{"formula": "Nb5Te4", "sg": "I4/m", "case": "neutral C interstitial, 27-atom cell, Te-rich", "xc": "DFT (PBEsol)", "formation energy [eV]": 1.69}
{"formula": "VIr3", "sg": "I4/mmm", "case": "neutral Ir-on-V antisite, 32-atom cell, Ir-rich", "xc": "DFT (PBEsol)", "formation energy [eV]": -0.04}
{"formula": "In3GaPAs3", "sg": "Pmm2", "case": "neutral arsenic-on-gallium antisite, 32-atom cell, from the pure elements", "xc": "PET-OMat-S (machine-learned potential)", "formation energy [eV]": 1.54}
{"formula": "Hf2Sn2S7Se", "sg": "Cm", "case": "neutral selenium-on-sulfur antisite (site 1 of 5), 24-atom cell, from the pure elements", "xc": "DFT (PBEsol)", "formation energy [eV]": 0.39}
{"formula": "GaAl3N2As2", "sg": "R3m", "case": "neutral aluminum-on-gallium antisite, 32-atom cell, from the pure elements", "xc": "DFT (PBEsol)", "formation energy [eV]": -0.64}
{"formula": "W2Mo2Se7Te", "sg": "P3m1", "case": "neutral selenium vacancy defect (site 5 of 7), 36-atom cell, from the pure elements", "xc": "DFT-LDA", "remark": "doubtful: it includes the strain energy of another functional's geometry", "formation energy [eV]": 3.38}
{"formula": "W2SSe3", "sg": "P3m1", "case": "neutral sulfur-on-tungsten antisite (next to 6 Se), 24-atom cell, from the pure elements", "xc": "optB88-vdW", "formation energy [eV]": 4.37}
{"formula": "Ge4Si3", "sg": "Cm", "case": "neutral germanium-on-silicon antisite (site 6 of 6), 42-atom cell, Ge-rich", "xc": "PET-MAD-S 1.6 (machine-learned potential)", "formation energy [eV]": -0.01}
{"formula": "ScInN2", "sg": "P-1", "case": "neutral Sc vacancy (site 2 of 2), 24-atom cell, from the pure elements", "xc": "DFT (r2SCAN)", "formation energy [eV]": 9.85}
{"formula": "AlInGa2O6", "sg": "R3", "case": "neutral In-on-Al antisite, 40-atom cell, from the pure elements", "xc": "DFT (r2SCAN)", "remark": "doubtful", "formation energy [eV]": 4.21}
{"formula": "GeSi2O6", "sg": "C2", "case": "neutral oxygen vacancy defect (site 1 of 3), 36-atom cell, from the pure elements", "xc": "DFT-LDA", "remark": "doubtful: it includes the strain energy of another functional's geometry", "formation energy [eV]": 4.39}
{"formula": "NbSiP", "sg": "P4/nmm", "case": "neutral silicon vacancy defect, 24-atom cell, from the pure elements", "xc": "DFT (r2SCAN)", "remark": "doubtful: it includes the strain energy of another functional's geometry", "formation energy [eV]": 1.57}